Relaxed structures from a DFT study of the reaction ZnEt2 → ZnEt* + Et* (dissociative adsorption) on bare Ti(0001)

They can include metastable forms and reference structures, such as a clean host or a free molecule. Learned potentials proposed many of the starting structures, and made any amorphous part.

A slab (C4H10Ti64Zn, net moment 7.1 μB), relaxed in r2SCAN+rVV10 with the first 32 atoms held:
79
Lattice="11.7103 0 0 -5.8552 10.1414 0 0 0 25" pbc="T T F"
Ti 0 1.69 6
Ti 2.928 1.69 6
Ti 5.855 1.69 6
Ti 8.783 1.69 6
Ti -1.464 4.226 6
Ti 1.464 4.226 6
Ti 4.391 4.226 6
Ti 7.319 4.226 6
Ti -2.928 6.761 6
Ti 0 6.761 6
Ti 2.928 6.761 6
Ti 5.855 6.761 6
Ti -4.391 9.296 6
Ti -1.464 9.296 6
Ti 1.464 9.296 6
Ti 4.391 9.296 6
Ti 1.464 0.845 8.313
Ti 4.391 0.845 8.313
Ti 7.319 0.845 8.313
Ti 10.246 0.845 8.313
Ti 0 3.381 8.313
Ti 2.928 3.381 8.313
Ti 5.855 3.381 8.313
Ti 8.783 3.381 8.313
Ti -1.464 5.916 8.313
Ti 1.464 5.916 8.313
Ti 4.391 5.916 8.313
Ti 7.319 5.916 8.313
Ti -2.928 8.451 8.313
Ti 0 8.451 8.313
Ti 2.928 8.451 8.313
Ti 5.855 8.451 8.313
Ti 5.863 1.794 10.612
Ti 2.824 1.712 10.666
Ti 8.878 1.704 10.672
Ti 5.854 6.782 10.75
Ti -1.399 9.209 10.715
Ti 1.39 9.222 10.723
Ti -0.003 1.647 10.82
Ti 4.456 4.164 10.816
Ti 7.247 4.172 10.819
Ti -1.458 4.265 10.781
Ti 1.458 4.265 10.781
Ti -2.97 6.71 10.762
Ti 2.967 6.709 10.76
Ti -4.338 9.323 10.766
Ti 4.346 9.325 10.767
Ti 0.003 6.843 10.856
Ti 4.435 0.875 12.636
Ti 7.276 0.879 12.662
Ti 2.956 3.329 12.929
Ti 8.754 3.331 12.924
Ti -2.852 8.432 12.926
Ti 2.852 8.429 12.918
Ti 5.856 8.472 12.923
Ti 1.513 0.823 13.008
Ti 10.195 0.824 13.01
Ti 0.001 3.371 12.957
Ti 4.446 5.852 12.961
Ti 7.263 5.857 12.964
Ti -1.465 5.971 12.981
Ti 1.463 5.968 12.983
Ti -0.008 8.658 13.547
Ti 5.849 3.131 13.552
Zn 5.818 0.826 14.889
H 4.942 3.43 15.377
H 6.757 3.41 15.389
H -0.906 8.37 15.362
H 0.913 8.398 15.361
C 5.841 2.815 15.684
C -0.005 8.985 15.675
C 5.828 2.689 17.197
C -0.006 9.072 17.191
H 4.938 2.155 17.536
H -0.895 9.595 17.549
H 0.868 9.618 17.55
H 6.701 2.137 17.551
H 5.834 3.667 17.687
H 0.007 8.082 17.656

A slab (C4H10Ti64Zn, net moment 3.8 μB), relaxed in r2SCAN+rVV10 with the first 32 atoms held:
79
Lattice="11.7103 0 0 -5.8552 10.1414 0 0 0 25" pbc="T T F"
Ti 0 1.69 6
Ti 2.928 1.69 6
Ti 5.855 1.69 6
Ti 8.783 1.69 6
Ti -1.464 4.226 6
Ti 1.464 4.226 6
Ti 4.391 4.226 6
Ti 7.319 4.226 6
Ti -2.928 6.761 6
Ti 0 6.761 6
Ti 2.928 6.761 6
Ti 5.855 6.761 6
Ti -4.391 9.296 6
Ti -1.464 9.296 6
Ti 1.464 9.296 6
Ti 4.391 9.296 6
Ti 1.464 0.845 8.313
Ti 4.391 0.845 8.313
Ti 7.319 0.845 8.313
Ti 10.246 0.845 8.313
Ti 0 3.381 8.313
Ti 2.928 3.381 8.313
Ti 5.855 3.381 8.313
Ti 8.783 3.381 8.313
Ti -1.464 5.916 8.313
Ti 1.464 5.916 8.313
Ti 4.391 5.916 8.313
Ti 7.319 5.916 8.313
Ti -2.928 8.451 8.313
Ti 0 8.451 8.313
Ti 2.928 8.451 8.313
Ti 5.855 8.451 8.313
Ti 8.869 1.641 10.688
Ti 2.881 1.681 10.736
Ti 5.834 1.782 10.741
Ti 7.229 4.196 10.741
Ti -1.436 4.289 10.707
Ti 5.839 6.805 10.736
Ti 1.423 9.239 10.705
Ti -4.368 9.282 10.748
Ti -0.069 1.655 10.821
Ti 1.492 4.214 10.767
Ti 4.447 4.194 10.834
Ti -2.921 6.717 10.765
Ti 2.952 6.741 10.767
Ti -0.021 6.772 10.816
Ti -1.423 9.314 10.765
Ti 4.386 9.373 10.821
Ti 7.333 0.881 12.767
Ti 8.757 3.35 12.771
Ti 1.437 0.837 12.946
Ti 4.4 0.904 12.913
Ti -0.035 3.396 12.921
Ti 7.273 5.878 12.912
Ti -2.908 8.44 12.934
Ti 2.895 8.472 12.921
Ti 5.847 8.478 12.946
Ti 2.957 3.338 12.96
Ti -1.492 5.907 13.008
Ti 1.479 5.906 12.968
Ti 4.443 5.91 12.962
Ti -0.006 8.481 13.007
Ti 10.146 0.902 13.267
Ti 5.953 3.323 13.509
Zn 7.86 2.216 15.08
H 5.025 2.805 15.184
H 5.941 4.386 15.183
H -0.838 1.526 15.396
H 4.114 10.096 15.388
C 5.987 3.304 15.565
C 10.247 0.837 16.006
C 9.013 1.543 16.551
H 10.937 0.437 16.757
C 5.96 3.32 17.074
H 8.437 0.854 17.178
H 9.315 2.38 17.19
H 5.962 2.303 17.47
H 5.074 3.832 17.462
H 6.842 3.827 17.47

A slab (C4H10Ti64Zn, net moment 3.4 μB), relaxed in r2SCAN+rVV10 with the first 32 atoms held:
79
Lattice="11.7103 0 0 -5.8552 10.1414 0 0 0 25" pbc="T T F"
Ti 0 1.69 6
Ti 2.928 1.69 6
Ti 5.855 1.69 6
Ti 8.783 1.69 6
Ti -1.464 4.226 6
Ti 1.464 4.226 6
Ti 4.391 4.226 6
Ti 7.319 4.226 6
Ti -2.928 6.761 6
Ti 0 6.761 6
Ti 2.928 6.761 6
Ti 5.855 6.761 6
Ti -4.391 9.296 6
Ti -1.464 9.296 6
Ti 1.464 9.296 6
Ti 4.391 9.296 6
Ti 1.464 0.845 8.313
Ti 4.391 0.845 8.313
Ti 7.319 0.845 8.313
Ti 10.246 0.845 8.313
Ti 0 3.381 8.313
Ti 2.928 3.381 8.313
Ti 5.855 3.381 8.313
Ti 8.783 3.381 8.313
Ti -1.464 5.916 8.313
Ti 1.464 5.916 8.313
Ti 4.391 5.916 8.313
Ti 7.319 5.916 8.313
Ti -2.928 8.451 8.313
Ti 0 8.451 8.313
Ti 2.928 8.451 8.313
Ti 5.855 8.451 8.313
Ti 8.729 1.643 10.699
Ti 0 1.74 10.746
Ti -1.405 4.218 10.743
Ti 7.282 4.28 10.707
Ti -1.485 9.277 10.73
Ti 4.426 9.251 10.716
Ti 2.95 1.693 10.769
Ti 5.93 1.671 10.787
Ti 1.449 4.207 10.841
Ti 4.374 4.193 10.771
Ti -2.932 6.729 10.773
Ti 0.014 6.784 10.774
Ti 2.898 6.756 10.768
Ti 5.862 6.767 10.788
Ti -4.414 9.304 10.772
Ti 1.464 9.368 10.79
Ti 10.202 0.837 12.831
Ti 8.754 3.348 12.791
Ti 4.445 0.818 12.923
Ti 1.445 0.86 12.943
Ti 5.913 3.379 12.935
Ti 4.378 5.905 12.947
Ti -2.928 8.446 12.949
Ti 0 8.506 12.938
Ti 2.95 8.494 12.925
Ti 2.939 3.357 13.008
Ti -1.461 5.896 12.954
Ti 1.449 5.927 13.001
Ti 7.324 5.909 12.992
Ti 5.852 8.456 12.994
Ti -0.072 3.334 13.089
Ti 7.444 0.917 13.492
H 6.44 1.391 15.115
Zn 9.328 2.085 15.14
H 1.512 9.954 15.11
C 7.399 0.891 15.52
H -2.038 4.965 16.26
H -0.568 2.962 16.714
C -1.656 2.884 16.802
C 7.32 0.837 17.023
C -2.258 4.265 17.074
H 8.362 4.229 17.164
H 6.419 0.317 17.362
H 8.185 0.316 17.434
H 7.312 1.842 17.447
H 9.861 2.21 17.643
H -1.873 4.713 17.997

A slab (C4H10Ti64Zn, net moment 7.1 μB), relaxed in r2SCAN+rVV10 with the first 32 atoms held:
79
Lattice="11.7103 0 0 -5.8552 10.1414 0 0 0 25" pbc="T T F"
Ti 0 1.69 6
Ti 2.928 1.69 6
Ti 5.855 1.69 6
Ti 8.783 1.69 6
Ti -1.464 4.226 6
Ti 1.464 4.226 6
Ti 4.391 4.226 6
Ti 7.319 4.226 6
Ti -2.928 6.761 6
Ti 0 6.761 6
Ti 2.928 6.761 6
Ti 5.855 6.761 6
Ti -4.391 9.296 6
Ti -1.464 9.296 6
Ti 1.464 9.296 6
Ti 4.391 9.296 6
Ti 1.464 0.845 8.313
Ti 4.391 0.845 8.313
Ti 7.319 0.845 8.313
Ti 10.246 0.845 8.313
Ti 0 3.38 8.313
Ti 2.928 3.38 8.313
Ti 5.855 3.38 8.313
Ti 8.783 3.38 8.313
Ti -1.464 5.916 8.313
Ti 1.464 5.916 8.313
Ti 4.391 5.916 8.313
Ti 7.319 5.916 8.313
Ti -2.928 8.451 8.313
Ti 0 8.451 8.313
Ti 2.928 8.451 8.313
Ti 5.855 8.451 8.313
Ti 8.872 1.636 10.612
Ti 5.823 1.791 10.721
Ti 7.214 4.207 10.717
Ti -1.398 4.303 10.668
Ti 1.429 9.202 10.67
Ti -0.084 1.659 10.818
Ti 2.862 1.682 10.761
Ti 1.503 4.211 10.78
Ti -2.927 6.705 10.766
Ti 2.959 6.735 10.78
Ti -0.035 6.781 10.82
Ti 5.831 6.822 10.762
Ti -4.373 9.286 10.752
Ti -1.416 9.323 10.766
Ti 4.378 9.384 10.818
Ti 4.464 4.183 10.856
Ti 8.788 3.326 12.645
Ti 7.369 0.864 12.652
Ti 4.411 0.919 12.92
Ti -0.056 3.382 12.923
Ti 7.265 5.859 12.921
Ti -2.909 8.439 12.923
Ti 2.899 8.501 12.923
Ti 1.382 0.828 12.963
Ti 2.976 3.353 12.983
Ti -1.506 5.884 13.008
Ti 1.458 5.92 12.957
Ti 4.439 5.888 12.982
Ti 0.007 8.503 13.008
Ti 5.829 8.532 12.964
Ti 6.032 3.279 13.544
Ti 10.033 0.972 13.553
Zn 8.035 2.131 14.889
H 9.826 0.048 15.389
H 10.734 1.619 15.381
H 5.338 2.624 15.356
H 6.241 4.203 15.362
C 9.756 1.137 15.685
C 6.311 3.115 15.672
C 9.65 1.207 17.198
C 6.383 3.068 17.188
H 8.741 0.714 17.549
H 6.408 2.037 17.545
H 9.62 2.243 17.54
H 7.283 3.569 17.551
H 10.499 0.721 17.688
H 5.522 3.558 17.653

A slab (C4H10Ti64Zn, net moment 4.1 μB), relaxed in r2SCAN+rVV10 with the first 32 atoms held:
79
Lattice="11.7103 0 0 -5.8552 10.1414 0 0 0 25" pbc="T T F"
Ti 0 1.69 6
Ti 2.928 1.69 6
Ti 5.855 1.69 6
Ti 8.783 1.69 6
Ti -1.464 4.226 6
Ti 1.464 4.226 6
Ti 4.391 4.226 6
Ti 7.319 4.226 6
Ti -2.928 6.761 6
Ti 0 6.761 6
Ti 2.928 6.761 6
Ti 5.855 6.761 6
Ti -4.391 9.296 6
Ti -1.464 9.296 6
Ti 1.464 9.296 6
Ti 4.391 9.296 6
Ti 1.464 0.845 8.313
Ti 4.391 0.845 8.313
Ti 7.319 0.845 8.313
Ti 10.246 0.845 8.313
Ti 0 3.381 8.313
Ti 2.928 3.381 8.313
Ti 5.855 3.381 8.313
Ti 8.783 3.381 8.313
Ti -1.464 5.916 8.313
Ti 1.464 5.916 8.313
Ti 4.391 5.916 8.313
Ti 7.319 5.916 8.313
Ti -2.928 8.451 8.313
Ti 0 8.451 8.313
Ti 2.928 8.451 8.313
Ti 5.855 8.451 8.313
Ti 8.777 1.658 10.652
Ti -1.409 4.223 10.717
Ti 7.265 4.268 10.742
Ti -4.411 9.331 10.73
Ti -0.005 1.712 10.777
Ti 2.922 1.659 10.757
Ti 5.865 1.735 10.759
Ti 1.437 4.214 10.768
Ti 4.396 4.22 10.808
Ti -2.985 6.695 10.784
Ti -0.013 6.799 10.79
Ti 2.959 6.753 10.783
Ti 5.891 6.753 10.786
Ti -1.426 9.295 10.777
Ti 1.447 9.277 10.784
Ti 4.375 9.301 10.759
Ti 8.768 3.352 12.787
Ti 7.361 0.892 12.927
Ti 10.185 0.904 12.939
Ti 2.896 3.355 12.929
Ti -1.489 5.889 12.942
Ti 1.478 5.911 12.948
Ti -2.954 8.443 12.895
Ti 5.85 8.463 12.917
Ti 1.435 0.848 12.974
Ti 4.419 0.874 12.956
Ti -0.046 3.372 13.034
Ti 4.43 5.931 13.032
Ti -0.001 8.465 13.025
Ti 2.923 8.46 12.987
Ti 5.918 3.377 13.067
Ti 7.263 5.839 13.14
C 5.828 5.047 14.774
Zn 8.741 2.041 15.09
H 5.705 3.992 15.11
H 4.868 5.508 15.101
H 7.815 6.136 15.068
C 6.943 5.665 15.625
H 7.438 4.918 16.247
H 6.581 6.482 16.248
C 8.549 2.221 17.045
H 6.449 2.833 17.108
H 6.684 1.102 17.241
H 8.964 3.188 17.351
H 9.19 1.46 17.503
C 7.107 2.067 17.531
H 7.023 2.143 18.621

A slab (C4H10Ti64Zn, net moment 4.2 μB), relaxed in r2SCAN+rVV10 with the first 32 atoms held:
79
Lattice="11.7103 0 0 -5.8552 10.1414 0 0 0 25" pbc="T T F"
Ti 0 1.69 6
Ti 2.928 1.69 6
Ti 5.855 1.69 6
Ti 8.783 1.69 6
Ti -1.464 4.226 6
Ti 1.464 4.226 6
Ti 4.391 4.226 6
Ti 7.319 4.226 6
Ti -2.928 6.761 6
Ti 0 6.761 6
Ti 2.928 6.761 6
Ti 5.855 6.761 6
Ti -4.391 9.296 6
Ti -1.464 9.296 6
Ti 1.464 9.296 6
Ti 4.391 9.296 6
Ti 1.464 0.845 8.313
Ti 4.391 0.845 8.313
Ti 7.319 0.845 8.313
Ti 10.246 0.845 8.313
Ti 0 3.381 8.313
Ti 2.928 3.381 8.313
Ti 5.855 3.381 8.313
Ti 8.783 3.381 8.313
Ti -1.464 5.916 8.313
Ti 1.464 5.916 8.313
Ti 4.391 5.916 8.313
Ti 7.319 5.916 8.313
Ti -2.928 8.451 8.313
Ti 0 8.451 8.313
Ti 2.928 8.451 8.313
Ti 5.855 8.451 8.313
Ti 7.319 4.252 10.638
Ti 4.371 4.245 10.743
Ti -2.923 6.746 10.74
Ti 4.43 9.29 10.743
Ti 5.893 1.643 10.767
Ti 8.72 1.644 10.776
Ti -0.021 1.723 10.779
Ti 2.985 1.694 10.769
Ti -1.438 4.226 10.768
Ti 1.445 4.198 10.799
Ti 2.924 6.737 10.772
Ti 0.009 6.785 10.786
Ti 5.836 6.762 10.772
Ti -4.409 9.272 10.75
Ti -1.479 9.303 10.796
Ti 1.459 9.342 10.79
Ti 5.91 3.397 12.842
Ti 1.487 0.842 12.914
Ti 10.205 0.841 12.942
Ti 8.709 3.395 12.875
Ti 7.314 5.851 12.908
Ti -2.958 8.423 12.931
Ti 2.938 8.456 12.902
Ti 4.441 0.871 13.038
Ti -0.03 3.381 13.019
Ti 2.949 3.38 12.976
Ti -1.482 5.924 12.978
Ti 1.457 5.907 12.98
Ti 4.418 5.894 13.012
Ti 5.854 8.437 12.986
Ti 0.022 8.476 13.021
Ti 7.249 0.851 13.2
C -0.043 10.096 14.785
H 4.861 0.426 15.119
H 7.78 1.06 15.143
Zn 7.238 4.172 15.091
H -0.195 9.033 15.083
C 6.938 0.507 15.665
H 1.599 9.857 16.209
H 6.581 1.261 16.367
C 7.406 4.007 17.048
H 8.832 2.345 17.084
H -2.124 3.927 17.111
H 6.549 3.449 17.441
C 8.725 3.361 17.477
H 7.324 5.017 17.464
H 8.821 3.293 18.566

A slab (C4H10Ti64Zn, net moment 4.3 μB), relaxed in r2SCAN+rVV10 with the first 32 atoms held:
79
Lattice="11.7103 0 0 -5.8552 10.1414 0 0 0 25" pbc="T T F"
Ti 0 1.69 6
Ti 2.928 1.69 6
Ti 5.855 1.69 6
Ti 8.783 1.69 6
Ti -1.464 4.226 6
Ti 1.464 4.226 6
Ti 4.391 4.226 6
Ti 7.319 4.226 6
Ti -2.928 6.761 6
Ti 0 6.761 6
Ti 2.928 6.761 6
Ti 5.855 6.761 6
Ti -4.391 9.296 6
Ti -1.464 9.296 6
Ti 1.464 9.296 6
Ti 4.391 9.296 6
Ti 1.464 0.845 8.313
Ti 4.391 0.845 8.313
Ti 7.319 0.845 8.313
Ti 10.246 0.845 8.313
Ti 0 3.381 8.313
Ti 2.928 3.381 8.313
Ti 5.855 3.381 8.313
Ti 8.783 3.381 8.313
Ti -1.464 5.916 8.313
Ti 1.464 5.916 8.313
Ti 4.391 5.916 8.313
Ti 7.319 5.916 8.313
Ti -2.928 8.451 8.313
Ti 0 8.451 8.313
Ti 2.928 8.451 8.313
Ti 5.855 8.451 8.313
Ti 8.781 1.678 10.646
Ti -1.433 4.205 10.735
Ti -4.414 9.339 10.73
Ti 4.365 9.285 10.743
Ti 0.018 1.71 10.77
Ti 2.924 1.657 10.761
Ti 5.855 1.737 10.757
Ti 1.437 4.226 10.768
Ti 4.406 4.224 10.807
Ti 7.296 4.254 10.771
Ti -2.982 6.71 10.782
Ti 5.897 6.746 10.785
Ti -0.014 6.79 10.79
Ti 2.957 6.754 10.785
Ti -1.417 9.304 10.778
Ti 1.459 9.267 10.771
Ti 7.368 0.875 12.891
Ti 10.198 0.879 12.89
Ti 8.778 3.312 12.865
Ti 2.901 3.361 12.922
Ti -1.488 5.88 12.939
Ti -2.946 8.452 12.889
Ti 5.853 8.468 12.907
Ti 1.449 0.848 12.984
Ti 4.423 0.881 12.965
Ti -0.034 3.367 13.023
Ti 1.481 5.917 12.956
Ti 4.429 5.939 13.027
Ti 0.011 8.465 13.016
Ti 2.927 8.471 13.002
Ti 5.916 3.382 13.071
Ti 7.266 5.847 13.133
C 5.825 5.074 14.773
Zn 8.772 1.695 15.102
H 5.743 4.02 15.126
H 4.846 5.502 15.088
H 7.768 6.242 15.055
C 6.911 5.75 15.616
H 6.512 6.571 16.213
H 7.424 5.041 16.263
C 8.747 1.578 17.07
H 8.14 0.702 17.324
H 9.768 1.353 17.394
H 7.192 3.049 17.489
H 8.83 3.699 17.57
C 8.219 2.818 17.787
H 8.212 2.698 18.877

A slab (C4H10Ti64Zn, net moment 4.1 μB), relaxed in r2SCAN+rVV10 with the first 32 atoms held:
79
Lattice="11.7103 0 0 -5.8552 10.1414 0 0 0 25" pbc="T T F"
Ti 0 1.69 6
Ti 2.928 1.69 6
Ti 5.855 1.69 6
Ti 8.783 1.69 6
Ti -1.464 4.226 6
Ti 1.464 4.226 6
Ti 4.391 4.226 6
Ti 7.319 4.226 6
Ti -2.928 6.761 6
Ti 0 6.761 6
Ti 2.928 6.761 6
Ti 5.855 6.761 6
Ti -4.391 9.296 6
Ti -1.464 9.296 6
Ti 1.464 9.296 6
Ti 4.391 9.296 6
Ti 1.464 0.845 8.313
Ti 4.391 0.845 8.313
Ti 7.319 0.845 8.313
Ti 10.246 0.845 8.313
Ti 0 3.38 8.313
Ti 2.928 3.38 8.313
Ti 5.855 3.38 8.313
Ti 8.783 3.38 8.313
Ti -1.464 5.916 8.313
Ti 1.464 5.916 8.313
Ti 4.391 5.916 8.313
Ti 7.319 5.916 8.313
Ti -2.928 8.451 8.313
Ti 0 8.451 8.313
Ti 2.928 8.451 8.313
Ti 5.855 8.451 8.313
Ti 4.389 9.262 10.65
Ti 0.058 1.683 10.713
Ti 8.732 1.732 10.743
Ti -2.943 6.795 10.728
Ti 2.903 1.679 10.768
Ti 5.862 1.683 10.808
Ti -1.519 4.157 10.785
Ti 4.427 4.217 10.783
Ti 7.359 4.216 10.787
Ti 1.453 4.26 10.79
Ti 2.915 6.74 10.783
Ti 0.041 6.758 10.777
Ti 5.841 6.765 10.76
Ti -4.392 9.315 10.779
Ti -1.467 9.264 10.757
Ti 1.477 9.339 10.758
Ti 10.237 0.813 12.784
Ti 4.361 0.819 12.928
Ti -0.021 3.347 12.94
Ti 2.945 3.372 12.948
Ti -1.486 5.906 12.894
Ti 7.32 5.927 12.916
Ti 2.973 8.495 12.924
Ti 5.796 8.507 12.94
Ti 1.419 0.835 13.035
Ti 5.898 3.394 13.031
Ti 1.469 5.927 13.023
Ti 4.39 5.926 12.99
Ti -2.949 8.449 12.973
Ti 0.03 8.481 12.955
Ti 7.383 0.84 13.066
Ti 8.73 3.302 13.143
C 7.292 2.508 14.774
H 7.168 1.45 15.104
H 6.333 2.968 15.104
H 9.309 3.537 15.072
Zn 4.346 9.64 15.088
C 8.408 3.122 15.626
H 8.057 3.972 16.212
H 8.866 2.383 16.286
C 4.144 9.816 17.043
H 7.89 0.254 17.092
H 2.296 8.669 17.232
H 10.4 0.648 17.35
H 4.793 9.064 17.504
C 2.703 9.642 17.521
H 2.611 9.72 18.611
